DFT results

Mg₄PbBi (space group #123) by r2SCAN => formation energy -0.12 eV/atom